Relaxed structures from a DFT study of an ordered monolayer of the aminosilane C16H34F3NSi (O-H* + R-SiMe2(NMe2) → O-SiMe2R* + HNMe2, R = 12,12,12-trifluorododecyl) on 4H-SiC(0001), with one OH on each top Si atom

They can include metastable forms, forms that only their symmetry keeps from distorting, and reference structures, such as a clean host or a free molecule. Many lattices were held, and may come from another functional. Learned potentials proposed many of the starting structures, and made any amorphous part.

A slab (30 C, 3 F, 35 H, 4 O and 17 Si atoms), relaxed in rev-vdW-DF2 with the first 12 atoms held:
89
Lattice="-5.3259 3.0749 0 0 -6.1498 0 0 0 48" pbc="T T F"
H 0 -3.075 1
H -2.663 -1.537 1
H 0 0 1
H -2.663 1.538 1
C 0 -3.075 2.098
C -2.663 -1.537 2.098
C 0 0 2.098
C -2.663 1.537 2.098
Si -1.775 -3.075 2.729
Si -4.438 -1.537 2.729
Si -1.775 0 2.729
Si -4.438 1.537 2.729
C -1.776 -3.075 4.624
C -4.439 -1.537 4.628
C -1.775 -0.002 4.624
C -4.437 1.539 4.626
Si -0.001 -3.072 5.256
Si -2.663 -1.538 5.261
Si -0.002 0 5.261
Si -2.66 1.536 5.257
C -0.002 -3.069 7.144
C -2.657 1.533 7.147
C -2.665 -1.538 7.155
C -0.003 0 7.156
Si -0.879 -4.601 7.791
Si -3.55 -3.085 7.779
Si -0.889 -1.541 7.8
Si -3.56 0.002 7.788
C -0.864 -4.594 9.695
C -3.544 -3.101 9.671
C -0.892 -1.54 9.715
C -3.564 0 9.681
Si -5.313 -3.075 10.277
Si -2.681 -1.547 10.277
Si -2.637 1.515 10.276
Si -5.32 0.014 10.389
O -5.201 -3.027 11.944
O -2.755 -1.573 11.925
O -2.476 1.416 11.939
O -5.24 0.051 12.051
H -3.542 -2.079 12.241
H -0.694 -5.724 12.34
H -3.206 0.917 12.361
Si -0.099 -2.993 13.726
H -1.654 -1.07 13.909
H -2.529 -2.594 14.137
H -3.662 1.843 14.067
H -1.078 -5.25 14.299
H -4.619 -2.262 14.258
C -1.593 -2.068 14.351
C -0.151 -4.7 14.51
H -3.074 0.233 14.518
C -3.946 0.907 14.574
H -1.495 -1.966 15.443
H -0.131 -4.536 15.602
H -2.431 -3.745 16.133
C -4.233 1.242 16.055
H -5.001 2.034 16.093
H -4.665 0.373 16.588
C -2.998 -4.401 16.81
H -2.322 0.905 17.051
H -1.892 -2.054 17.675
H -4.215 -2.963 17.861
C -3.335 -3.603 18.074
C -2.189 -2.695 18.529
H -1.295 -3.302 18.775
H -3.643 1.873 18.897
H -1.278 -0.141 19.141
H -3.498 -1.269 19.483
C -2.55 -1.796 19.71
C -1.472 -0.762 20.038
H -0.516 -1.281 20.251
H -2.754 -2.416 20.606
H -0.533 -4.36 20.706
H -2.765 0.694 20.977
C -1.836 0.141 21.217
C -0.736 -5.012 21.579
H -5.119 -2.483 21.776
H -2.067 -0.482 22.099
H -5.271 0.673 22.152
H -2.061 -3.665 22.649
C -1.078 -4.148 22.795
C -0.011 -3.075 23.024
H -4.343 -0.456 23.164
H -1.168 -4.785 23.691
C -0.261 -2.207 24.229
F -1.503 -1.615 24.201
F -4.674 1.892 24.307
F -0.185 -2.9 25.399

A slab (30 C, 3 F, 35 H, 4 O and 17 Si atoms), relaxed in rev-vdW-DF2 with the first 12 atoms held:
89
Lattice="-5.3259 3.0749 0 0 -6.1498 0 0 0 48" pbc="T T F"
H 0 -3.075 1
H -2.663 -1.537 1
H 0 0 1
H -2.663 1.538 1
C 0 -3.075 2.098
C -2.663 -1.537 2.098
C 0 0 2.098
C -2.663 1.537 2.098
Si -1.775 -3.075 2.729
Si -4.438 -1.537 2.729
Si -1.775 0 2.729
Si -4.438 1.537 2.729
C -1.776 -3.076 4.625
C -4.438 -1.537 4.628
C -1.775 -0.001 4.624
C -4.438 1.539 4.624
Si -0.001 -3.072 5.256
Si -2.661 -1.538 5.26
Si -0.001 0.001 5.261
Si -2.662 1.535 5.257
C -0.001 -3.068 7.143
C -2.662 1.53 7.148
C -0.002 -6.147 7.155
C -2.66 -1.539 7.154
Si -0.884 -4.598 7.786
Si -3.547 -3.082 7.779
Si -0.884 -1.538 7.801
Si -3.559 -0.007 7.791
C -0.878 -4.586 9.682
C -3.537 -3.095 9.671
C -0.876 -1.531 9.717
C -3.563 -0.02 9.688
Si -5.306 -3.051 10.263
Si -2.656 -1.556 10.298
Si -2.651 1.508 10.266
Si -5.322 0.01 10.385
O -5.183 -2.911 11.918
O -2.533 1.376 11.925
O -2.63 -1.632 11.957
O -5.236 0.032 12.048
H -0.705 -5.674 12.31
H -3.458 -2.043 12.299
H -3.269 0.856 12.311
Si -0.149 -2.98 13.721
H -1.047 -0.682 14.006
H -4.589 2.402 13.996
H -2.605 -3.365 14.051
H -3.079 -0.58 14.088
H -1.704 -4.882 14.309
C -0.149 -1.219 14.336
C -1.675 -3.793 14.437
H -4.197 -1.843 14.591
C -4.035 -0.75 14.609
H -0.141 -1.233 15.436
H -1.629 -3.589 15.523
H -2.027 -1.355 16.138
C -3.89 -0.279 16.07
H -3.627 0.794 16.066
H -4.855 -0.352 16.61
C -2.8 -1.031 16.85
H -3.211 -1.96 17.292
H -1.886 0.812 17.485
H -0.158 -1.005 17.637
C -2.13 -0.175 17.928
C -0.839 -0.78 18.481
H -2.837 0.032 18.754
H -5.286 -1.947 18.987
H -1.052 -1.754 18.965
H -3.444 -3.662 19.061
C -0.116 -6.011 19.466
C -4.097 -3.485 19.937
H -0.765 0.327 20.343
H -4.252 1.67 20.401
H -3.175 -1.596 20.456
H -1.38 -3.332 20.613
C -3.381 -2.574 20.934
C -2.076 -3.168 21.459
H -4.053 -2.37 21.786
H -2.277 -4.168 21.89
H -1.229 -1.282 22.116
H -4.697 0.102 22.09
C -1.397 -2.298 22.518
C -0.06 -2.901 22.949
H -0.197 -3.922 23.345
H -2.061 -2.189 23.392
F -4.487 2.278 23.661
C -4.672 0.96 24.016
F -3.421 0.451 24.263
F -0.016 -2.104 25.203

A slab (30 C, 3 F, 35 H, 4 O and 17 Si atoms), relaxed in rev-vdW-DF2 with the first 12 atoms held:
89
Lattice="-5.3259 3.0749 0 0 -6.1498 0 0 0 48" pbc="T T F"
H 0 -3.075 1
H -2.663 -1.537 1
H 0 0 1
H -2.663 1.538 1
C 0 -3.075 2.098
C -2.663 -1.537 2.098
C 0 0 2.098
C -2.663 1.537 2.098
Si -1.775 -3.075 2.729
Si -4.438 -1.537 2.729
Si -1.775 0 2.729
Si -4.438 1.537 2.729
C -1.776 -3.074 4.623
C -4.439 -1.537 4.628
C -1.775 0 4.628
C -4.437 1.536 4.623
Si -2.662 -4.61 5.258
Si -0.003 -3.073 5.258
Si -2.663 -1.539 5.261
Si -5.324 3.072 5.257
C -2.659 -4.608 7.15
C -0.007 -3.072 7.149
C -5.322 3.068 7.147
C -2.665 -1.539 7.156
Si -0.878 -4.623 7.785
Si -3.555 -3.077 7.8
Si -0.889 -1.531 7.801
Si -3.555 0.006 7.772
C -0.866 -4.634 9.676
C -3.555 -3.085 9.716
C -0.899 -1.527 9.715
C -3.563 0.01 9.658
Si -0.012 -3.074 10.272
Si -2.69 -1.529 10.283
Si -2.644 1.519 10.266
Si -5.319 3.063 10.398
O -0.084 -3.074 11.938
O -2.84 -1.474 11.944
O -2.569 1.376 11.926
O -5.314 -3.08 12.054
H -1.871 -4.193 12.305
H -4.729 -0.593 12.324
H -2.48 -0.623 12.29
Si -5.217 2.918 13.729
H -1.452 -2.065 13.787
H -3.601 1.036 14.047
H -4.336 -0.974 14.091
H -0.768 -4.008 14.221
H -2.781 -3.538 14.242
C -1.326 -1.163 14.395
H -2.287 -0.631 14.436
C -3.71 2.058 14.424
C -5.204 -1.508 14.518
H -1.074 -1.468 15.425
H -3.855 2.01 15.518
C -5.062 -1.439 16.053
H -1.712 0.712 16.147
H -4.879 -0.384 16.336
H -4.149 -1.981 16.36
C -0.946 -5.065 16.846
H -5.212 2.328 17.3
H -1.437 -4.25 17.407
H -2.303 -1.282 17.529
C -0.564 -0.037 17.816
C -1.748 -0.826 18.371
H -5.295 -2.691 18.65
H -0.544 -2.552 18.866
H -2.463 -0.141 18.868
H -2.941 -3.295 18.951
C -1.318 -1.921 19.349
C -2.466 -2.808 19.825
H -0.825 -1.457 20.225
H -3.253 -2.173 20.28
H -1.282 -4.538 20.366
H -3.682 0.909 20.513
C -2.035 -3.873 20.834
C -3.2 1.438 21.358
H -1.532 -3.383 21.686
H -3.973 2.111 21.778
H -4.355 -1.026 22
H -1.979 -0.221 22.037
C -2.786 0.425 22.426
C -3.971 -0.443 22.854
H -4.802 0.181 23.225
H -2.374 0.956 23.302
F -2.58 -2.234 23.631
C -3.649 -1.426 23.95
F -4.705 -2.268 24.196
F -3.338 -0.817 25.128

A slab (34 C, 3 F, 37 H, 5 O and 21 Si atoms), relaxed in rev-vdW-DF2 with the first 15 atoms held:
100
Lattice="-5.3259 -6.1498 0 2.663 -4.6124 0 0 0 48" pbc="T T F"
H -2.663 -7.687 1
H 0 -6.149 1
H -2.663 -4.612 1
H 0 -3.075 1
H 0 0 1
C -2.663 -7.687 2.098
C 0 -6.15 2.098
C -2.663 -4.612 2.098
C 0 -3.075 2.098
C 0 0 2.098
Si -1.775 -9.225 2.729
Si -1.775 -6.15 2.729
Si 0.888 -4.612 2.729
Si -1.775 -3.075 2.729
Si 0.888 -1.538 2.729
C -1.774 -9.226 4.626
C -1.774 -6.151 4.624
C 0.888 -4.611 4.624
C -1.775 -3.074 4.626
C 0.886 -1.537 4.625
Si -2.665 -7.689 5.257
Si 0.001 -6.147 5.261
Si -2.659 -4.614 5.258
Si 2.661 -4.612 5.261
Si 0 -3.076 5.261
C -2.667 -7.69 7.146
C -2.657 -4.614 7.149
C 0.002 -6.145 7.154
C 2.659 -4.611 7.154
C 0 -3.077 7.152
Si -0.888 -7.688 7.771
Si -3.553 -6.15 7.781
Si -0.884 -4.607 7.806
Si 1.769 -3.074 7.801
Si -0.883 -1.544 7.796
C -0.892 -7.688 9.655
C -3.558 -6.149 9.678
C -0.887 -4.605 9.729
C 1.767 -3.07 9.708
C -0.884 -1.548 9.692
Si -2.664 -7.673 10.29
Si -0.003 -6.161 10.279
Si -2.686 -4.608 10.278
Si 2.657 -4.617 10.297
Si 0.005 -3.067 10.391
O -2.641 -7.52 11.948
O 0.016 -6.202 11.946
O -2.859 -4.5 11.946
O -5.299 -6.159 11.955
O 0.003 -3.059 12.04
H 0.014 -7.122 12.295
H -2.118 -8.226 12.386
H -2.739 -5.36 12.407
H 1.958 -5.133 12.357
Si 0.013 -3.048 13.715
H -0.996 -5.399 13.832
H 1.002 -5.752 13.936
H -2.808 -9.67 14.058
H -3.304 -7.984 14.253
C -1.041 -4.458 14.391
H -2.09 -4.116 14.42
C -3.588 -9.028 14.489
C -0.818 -1.555 14.495
H -0.088 -0.759 14.692
H -0.735 -4.647 15.433
H -1.226 -1.88 15.468
H -3.571 -5.353 15.9
C 1.66 -3.012 16.023
H -2.072 -7.724 16.282
H 1.465 -4.063 16.307
H 0.791 -2.436 16.39
C -2.425 -8.653 16.77
C -3.918 -5.02 16.897
H -1.156 -5.734 17.115
H -2.37 -3.523 17.085
H -4.262 -5.933 17.424
C -2.76 -4.379 17.67
H -2.721 -8.356 17.794
C -1.603 -5.309 18.034
H 1.137 -5.843 18.209
H -0.189 -3.695 18.3
H -1.984 -6.175 18.603
H -3.163 -3.935 18.601
C -0.519 -4.6 18.847
C 0.7 -5.471 19.157
H 2.099 -3.836 19.372
H 0.775 -1.372 19.375
H 0.38 -6.368 19.72
H -0.956 -4.236 19.798
C 1.77 -4.72 19.949
C 0.325 -0.966 20.299
H -3.549 -5.491 20.45
F -2.121 -7.753 20.503
H 1.324 -4.327 20.883
H 0.005 -1.834 20.902
C -3.951 -6.31 21.07
C -2.778 -7.124 21.538
H -4.393 -5.846 21.967
F -1.839 -6.36 22.177
F -3.139 -8.116 22.415

A slab (34 C, 3 F, 37 H, 5 O and 21 Si atoms), relaxed in rev-vdW-DF2 with the first 15 atoms held:
100
Lattice="-5.3259 -6.1498 0 2.663 -4.6124 0 0 0 48" pbc="T T F"
H -2.663 -7.687 1
H 0 -6.149 1
H -2.663 -4.612 1
H 0 -3.075 1
H 0 0 1
C -2.663 -7.687 2.098
C 0 -6.15 2.098
C -2.663 -4.612 2.098
C 0 -3.075 2.098
C 0 0 2.098
Si -1.775 -9.225 2.729
Si -1.775 -6.15 2.729
Si 0.888 -4.612 2.729
Si -1.775 -3.075 2.729
Si 0.888 -1.538 2.729
C -1.774 -9.227 4.624
C -1.773 -6.152 4.624
C 0.887 -4.611 4.624
C -1.774 -3.073 4.625
C 0.886 -1.537 4.625
Si -2.665 -7.691 5.255
Si 0.002 -6.147 5.262
Si -2.659 -4.613 5.254
Si 2.66 -4.613 5.261
Si 0 -3.074 5.263
C -2.667 -7.693 7.142
C -2.657 -4.613 7.14
C 0.003 -6.145 7.156
C 2.657 -4.614 7.154
C 0.001 -3.074 7.156
Si -0.888 -7.69 7.768
Si -3.55 -6.149 7.769
Si -0.886 -4.605 7.804
Si 1.771 -3.076 7.803
Si -0.884 -1.544 7.805
C -0.884 -7.692 9.648
C -3.544 -6.149 9.653
C -0.881 -4.602 9.715
C 1.776 -3.076 9.718
C -0.879 -1.547 9.718
Si -2.643 -7.674 10.266
Si -5.301 -6.157 10.284
Si 0 -6.161 10.286
Si -2.665 -4.609 10.289
Si 0.009 -3.079 10.401
O -2.49 -7.584 11.936
O -5.095 -6.211 11.95
O 0.026 -6.213 11.94
O -2.673 -4.616 11.946
O 0.099 -3.081 12.048
H -3.287 -7.181 12.348
H -0.829 -6.55 12.296
H -3.566 -4.544 12.344
H 2.095 -4.92 12.459
Si -0.021 -3.048 13.718
H 1.043 -5.709 13.795
H -0.989 -5.422 14.004
H -2.824 -9.639 14.094
H -3.324 -7.972 14.302
C -1.071 -4.426 14.446
H -2.124 -4.11 14.383
C -0.847 -1.525 14.44
C -3.625 -9.017 14.515
H -0.109 -0.758 14.711
H -1.361 -1.826 15.371
H -0.805 -4.493 15.514
H -3.618 -5.321 15.912
C 1.608 -3.01 16.046
H -2.14 -7.713 16.338
H 1.412 -4.063 16.321
H 0.732 -2.438 16.406
C -2.485 -8.654 16.807
C -3.969 -5.013 16.916
H -1.209 -5.714 17.112
H -2.435 -3.506 17.132
H -4.305 -5.94 17.424
C -2.816 -4.378 17.701
H -2.786 -8.379 17.836
C -1.65 -5.306 18.041
H 1.099 -5.826 18.19
H -0.239 -3.69 18.321
H -2.022 -6.183 18.6
H -3.22 -3.957 18.641
C -0.563 -4.604 18.856
C 0.661 -5.476 19.147
H 2.056 -3.841 19.393
H 0.736 -1.379 19.367
H 0.346 -6.385 19.691
H -0.995 -4.256 19.816
C 1.728 -4.736 19.954
C 0.283 -0.983 20.295
F -2.165 -7.773 20.503
H -3.593 -5.509 20.464
H 1.278 -4.359 20.892
H -0.035 -1.859 20.889
C -3.996 -6.332 21.076
C -2.824 -7.151 21.541
H -4.441 -5.877 21.976
F -1.886 -6.39 22.186
F -3.187 -8.148 22.411

A slab (34 C, 3 F, 37 H, 5 O and 21 Si atoms), relaxed in rev-vdW-DF2 with the first 15 atoms held:
100
Lattice="-5.3259 -6.1498 0 2.663 -4.6124 0 0 0 48" pbc="T T F"
H -2.663 -7.687 1
H 0 -6.149 1
H -2.663 -4.612 1
H 0 -3.075 1
H 0 0 1
C -2.663 -7.687 2.098
C 0 -6.15 2.098
C -2.663 -4.612 2.098
C 0 -3.075 2.098
C 0 0 2.098
Si -1.775 -9.225 2.729
Si -1.775 -6.15 2.729
Si 0.888 -4.612 2.729
Si -1.775 -3.075 2.729
Si 0.888 -1.538 2.729
C -1.775 -9.227 4.625
C -1.774 -6.152 4.625
C 0.886 -4.611 4.625
C -1.774 -3.073 4.626
C 0.885 -1.537 4.625
Si -2.665 -7.691 5.255
Si 0.002 -6.147 5.262
Si -2.659 -4.613 5.255
Si 2.659 -4.613 5.261
Si 0 -3.074 5.263
C -2.668 -7.693 7.143
C -2.657 -4.613 7.141
C 0.002 -6.145 7.157
C 2.657 -4.614 7.155
C 0 -3.074 7.158
Si -0.889 -7.69 7.769
Si -3.55 -6.149 7.77
Si -0.887 -4.605 7.805
Si 1.77 -3.077 7.805
Si -0.885 -1.544 7.806
C -0.885 -7.691 9.649
C -3.545 -6.148 9.655
C -0.883 -4.602 9.716
C 1.775 -3.076 9.722
C -0.879 -1.547 9.719
Si -2.644 -7.673 10.268
Si -5.302 -6.157 10.288
Si -0.001 -6.161 10.286
Si -2.667 -4.607 10.29
Si 0.007 -3.079 10.403
O -2.487 -7.578 11.938
O 0.03 -6.208 11.94
O -2.678 -4.613 11.948
O -5.1 -6.217 11.953
O 0.091 -3.08 12.05
H -3.279 -7.162 12.348
H -0.827 -6.532 12.302
H -3.563 -4.475 12.346
H 2.096 -4.961 12.455
Si -0.021 -3.051 13.72
H 1.047 -5.702 13.803
H -0.973 -5.433 14.027
H -2.827 -9.646 14.094
H -3.323 -7.976 14.297
H -2.124 -4.125 14.377
C -0.848 -1.529 14.447
C -3.625 -9.019 14.514
C -1.068 -4.43 14.453
H -0.108 -0.767 14.726
H -1.369 -1.832 15.373
H -0.811 -4.481 15.524
H -3.617 -5.308 15.922
C 1.609 -3.007 16.047
H -2.145 -7.7 16.33
H 1.421 -4.06 16.326
H 0.728 -2.441 16.404
C -2.488 -8.638 16.806
C -3.97 -4.994 16.924
H -1.211 -5.694 17.131
H -2.436 -3.486 17.131
H -4.305 -5.917 17.438
C -2.818 -4.353 17.706
H -2.792 -8.356 17.833
C -1.654 -5.28 18.055
H 1.09 -5.806 18.221
H -0.242 -3.663 18.325
H -2.028 -6.152 18.619
H -3.224 -3.924 18.643
C -0.569 -4.571 18.869
C 0.652 -5.441 19.172
H 2.052 -3.808 19.396
H 0.721 -1.354 19.403
H 0.334 -6.343 19.729
H -1.005 -4.213 19.822
C 1.72 -4.694 19.97
C 0.273 -0.94 20.324
F -2.176 -7.732 20.526
H -3.599 -5.467 20.459
H 1.271 -4.301 20.902
H -0.048 -1.803 20.935
C -4.001 -6.28 21.087
C -2.828 -7.092 21.559
H -4.44 -5.809 21.982
F -1.885 -6.322 22.185
F -3.185 -8.076 22.446

A slab (38 C, 3 F, 39 H, 6 O and 25 Si atoms), relaxed in rev-vdW-DF2 with the first 18 atoms held:
111
Lattice="-5.3259 6.1498 0 -5.3259 -3.0749 0 0 0 48" pbc="T T F"
H -2.663 -1.537 1
H -5.326 0 1
H 0 0 1
H -7.989 1.538 1
H -2.663 1.538 1
H -5.326 3.075 1
C -2.663 -1.538 2.098
C -5.326 0 2.098
C 0 0 2.098
C -7.989 1.537 2.098
C -2.663 1.537 2.098
C -5.326 3.075 2.098
Si -4.438 -1.538 2.729
Si -7.101 0 2.729
Si -1.775 0 2.729
Si -4.438 1.537 2.729
Si -7.101 3.075 2.729
Si -4.438 4.612 2.729
C -4.44 -1.538 4.626
C -7.102 -0.001 4.626
C -1.775 -0.003 4.626
C -4.438 1.538 4.624
C -7.102 3.075 4.622
C -4.439 4.615 4.623
Si -5.326 0 5.26
Si 0 0 5.265
Si -7.99 1.539 5.257
Si -2.662 1.533 5.258
Si -5.327 3.078 5.253
Si -7.991 4.609 5.26
C -7.99 1.538 7.148
C -2.663 1.528 7.148
C -5.327 3.083 7.138
C -5.324 0.003 7.152
C -0.001 0.001 7.162
C -7.993 4.604 7.15
Si -6.215 -1.532 7.793
Si -3.547 -0.013 7.796
Si -6.211 1.549 7.776
Si -8.876 3.072 7.808
Si -3.551 3.068 7.771
Si -6.224 4.612 7.795
C -6.21 -1.519 9.7
C -3.542 -0.024 9.7
C -6.204 1.565 9.669
C -8.874 3.062 9.726
C -3.546 3.059 9.655
C -6.232 4.619 9.692
Si -5.315 0.032 10.285
Si -0.005 0.004 10.298
Si -7.971 1.508 10.282
Si -2.661 1.525 10.289
Si -5.311 3.101 10.286
Si -7.993 4.594 10.394
O -5.231 0.199 11.938
O -7.835 1.342 11.935
O -2.612 1.471 11.964
O -5.188 3.205 11.96
O -7.959 4.573 12.042
O -5.342 6.122 11.964
H -0.815 0.409 12.337
H -6.062 0.583 12.31
H -8.567 0.809 12.321
H -3.465 1.129 12.327
H -5.553 4.057 12.292
Si -8.099 4.544 13.723
H -5.304 -1.407 13.848
H -6.878 2.373 13.859
H -9.305 1.62 14.099
H -1.832 0.677 14.237
H -5.862 5.595 14.316
C -4.43 -1.04 14.387
H -4.474 0.06 14.399
C -1.599 -0.367 14.501
C -7.593 2.9 14.511
C -8.711 1.96 14.967
H -7.503 0.163 15.136
H -4.548 2.494 15.306
H -4.494 -1.387 15.433
H -7.018 3.206 15.41
H -1.754 -0.464 15.592
H -9.42 2.514 15.611
C -8.221 0.743 15.75
C -4.037 2.905 16.2
H -5.226 0.479 16.542
H -7.653 1.09 16.635
H -2.768 1.208 16.566
H -4.804 3.507 16.73
C -3.574 1.753 17.09
H -5.778 -1.769 17.487
H -3.372 -0.947 17.52
C -4.685 0.77 17.459
H -3.105 2.156 18.01
H -5.431 1.264 18.104
C -4.162 -0.488 18.15
H -9.258 2.901 18.313
C -5.242 -1.535 18.427
H -6.278 5.067 18.454
C -9.992 3.332 19.021
H -6 -1.11 19.114
H -3.665 -0.212 19.101
H -4.396 3.62 19.256
F -6.885 2.651 19.42
C -5.718 5.352 19.363
H -9.417 3.579 19.933
C -5.069 4.109 19.979
H -1.129 -0.375 20.069
C -6.059 3.072 20.435
F -5.44 1.949 20.919
H -4.463 4.381 20.859
F -6.883 3.527 21.432

A slab (38 C, 3 F, 39 H, 6 O and 25 Si atoms), relaxed in rev-vdW-DF2 with the first 18 atoms held:
111
Lattice="-7.9889 -4.6124 0 2.663 -4.6124 0 0 0 48" pbc="T T F"
H -5.326 -6.15 1
H -2.663 -4.612 1
H -5.326 -3.075 1
H 0 -3.075 1
H -2.663 -1.537 1
H 0 0 1
C -5.326 -6.15 2.098
C -2.663 -4.612 2.098
C -5.326 -3.075 2.098
C 0 -3.075 2.098
C -2.663 -1.538 2.098
C 0 0 2.098
Si -4.438 -7.687 2.729
Si -1.775 -6.15 2.729
Si -4.438 -4.612 2.729
Si 0.888 -4.612 2.729
Si -1.775 -3.075 2.729
Si 0.888 -1.538 2.729
C -4.436 -7.689 4.623
C -1.775 -6.148 4.626
C -4.437 -4.612 4.625
C 0.886 -4.612 4.625
C -1.776 -3.074 4.626
C 0.887 -1.539 4.625
Si -5.324 -6.151 5.254
Si 0 -6.149 5.261
Si -2.662 -4.611 5.265
Si -5.323 -3.074 5.259
Si -0.003 -3.076 5.263
Si -0.001 -0.002 5.256
C -5.323 -6.152 7.14
C -5.322 -3.073 7.15
C -0.001 -0.003 7.145
C 0.001 -6.148 7.152
C -2.662 -4.61 7.161
C -0.005 -3.076 7.159
Si -6.211 -7.687 7.779
Si -3.552 -6.151 7.791
Si -6.211 -4.615 7.774
Si -0.886 -4.621 7.805
Si -3.547 -3.066 7.802
Si -0.894 -1.535 7.8
C -6.204 -7.686 9.673
C -3.547 -6.153 9.695
C -6.203 -4.617 9.66
C -0.881 -4.626 9.713
C -3.54 -3.061 9.705
C -0.889 -1.533 9.71
Si -5.318 -6.148 10.299
Si -7.964 -4.605 10.278
Si -2.658 -4.609 10.303
Si -5.315 -3.083 10.294
Si 0.016 -3.078 10.276
Si -2.653 -1.538 10.395
O -7.774 -4.56 11.945
O 0.144 -3.112 11.936
O -5.262 -6.145 11.967
O -2.599 -4.547 11.964
O -5.238 -3.157 11.953
O -2.602 -1.53 12.047
H -3.447 -7.979 12.358
H -6.135 -5.971 12.381
H -3.485 -4.364 12.352
H 2.077 -4.276 12.434
H -0.689 -3.39 12.373
Si -2.59 -1.566 13.723
H -2.437 -6.087 13.849
H 1.031 -3.763 13.92
H -1.801 -3.96 14.108
H -4.564 -3.925 14.249
H -0.5 -2.735 14.293
C 1.07 -4.73 14.434
C -1.563 -2.946 14.443
C -1.633 -6.387 14.539
H -0.539 -0.433 14.498
C -4.567 -3.191 15.077
H -4.068 -7.61 15.208
H -1.662 -5.683 15.394
H -6.249 -5.417 15.45
H 0.72 -4.558 15.466
H -1.731 -2.908 15.534
C -3.22 -7.936 15.844
H -3.755 -3.507 15.757
C -6.126 -4.754 16.331
H 0.262 -2.311 16.619
H -3.209 -7.242 16.71
H 2.448 -4.385 16.767
H -5.221 -5.127 16.852
C -7.345 -4.89 17.243
C 0.267 -1.726 17.558
H -1.873 -1.419 17.558
H -1.41 -3.926 17.693
H -7.17 -4.338 18.183
H 1.041 -2.189 18.198
C -1.101 -1.846 18.231
H -3.632 -3.032 18.419
C -1.487 -3.28 18.592
H -3.183 -5.493 18.744
H -1.119 -1.222 19.145
C -2.899 -3.387 19.17
H -0.757 -3.683 19.32
H -5.429 -4.622 19.437
C -3.26 -4.806 19.607
F -4.893 -7.224 19.762
H -2.99 -2.704 20.036
C -4.672 -4.882 20.194
H -2.528 -5.156 20.357
C -5.022 -6.247 20.721
H -4.794 -4.175 21.032
F -6.312 -6.315 21.171
F -4.217 -6.63 21.764

A slab (38 C, 3 F, 39 H, 6 O and 25 Si atoms), relaxed in rev-vdW-DF2 with the first 18 atoms held:
111
Lattice="-5.3259 6.1498 0 -5.3259 -3.0749 0 0 0 48" pbc="T T F"
H -2.663 -1.537 1
H -5.326 0 1
H 0 0 1
H -7.989 1.538 1
H -2.663 1.538 1
H -5.326 3.075 1
C -2.663 -1.538 2.098
C -5.326 0 2.098
C 0 0 2.098
C -7.989 1.537 2.098
C -2.663 1.537 2.098
C -5.326 3.075 2.098
Si -4.438 -1.538 2.729
Si -7.101 0 2.729
Si -1.775 0 2.729
Si -4.438 1.537 2.729
Si -7.101 3.075 2.729
Si -4.438 4.612 2.729
C -4.438 -1.538 4.626
C -7.102 -0.001 4.627
C -1.774 -0.003 4.627
C -4.439 1.538 4.624
C -7.102 3.074 4.622
C -4.438 4.615 4.623
Si -5.324 0 5.258
Si -7.991 1.539 5.258
Si -2.663 1.533 5.257
Si -10.65 3.074 5.266
Si -5.327 3.08 5.253
Si -7.989 4.609 5.262
C -5.322 0.002 7.149
C -7.991 1.538 7.149
C -2.664 1.528 7.146
C -5.327 3.085 7.139
C -5.324 -3.074 7.164
C -7.989 4.604 7.154
Si -6.216 -1.532 7.788
Si -3.546 -0.014 7.797
Si -6.209 1.548 7.769
Si -8.874 3.074 7.813
Si -3.552 3.067 7.77
Si -6.221 4.615 7.804
C -6.212 -1.519 9.687
C -3.54 -0.025 9.704
C -6.2 1.565 9.655
C -8.868 3.066 9.736
C -3.546 3.057 9.658
C -6.225 4.625 9.71
Si -5.326 -3.056 10.317
Si -5.317 0.029 10.274
Si -7.964 1.506 10.267
Si -2.657 1.524 10.291
Si -5.307 3.098 10.283
Si -7.987 4.601 10.405
O -5.244 0.174 11.926
O -7.789 1.322 11.913
O -5.313 -2.989 11.975
O -2.6 1.46 11.968
O -5.155 3.177 11.956
O -7.914 4.586 12.064
H -0.793 0.522 12.335
H -6.077 0.566 12.288
H -8.555 0.865 12.328
H -3.457 1.134 12.332
H -5.852 3.729 12.369
Si -2.825 -1.566 13.741
H -8.988 2.336 13.682
H -5.271 -1.02 14.099
H -7.284 2.301 14.123
H -4.264 0.444 14.264
C -8.242 2.808 14.341
H -5.7 5.023 14.254
C -4.298 -0.642 14.438
H -1.351 0.352 14.447
C -1.354 -0.744 14.571
H -3.993 3.673 15.078
H -4.226 -0.796 15.53
H -6.781 5.207 15.655
C -8.656 2.516 15.792
H -7.812 0.526 15.986
C -8.814 0.999 15.98
H -9.616 3.013 16.024
H -4.977 1.848 16.167
H -7.914 2.914 16.512
H -5.903 -0.248 17.075
H -3.514 1.589 17.117
C -4.503 2.09 17.139
C -4.288 3.605 17.197
H -5.269 4.117 17.201
H -1.517 0.624 17.883
H -4.467 -0.489 18.072
C -5.482 -0.041 18.078
H -3.781 3.894 18.137
C -5.351 1.474 18.253
H -6.359 1.93 18.253
H -7.775 4.523 18.675
H -5.36 -2.667 18.824
C -1.064 0.81 18.878
C -6.331 -0.756 19.128
H -7.355 -0.338 19.126
H -4.908 1.701 19.242
H -6.224 4.276 19.51
C -7.236 4.697 19.623
C -1.844 0.043 19.946
H -2.868 0.448 20.027
H -5.92 -0.564 20.136
F -8.085 2.568 20.29
C -7.929 3.878 20.681
H -1.363 0.189 20.928
F -3.862 -1.806 20.968
F -7.242 3.857 21.861
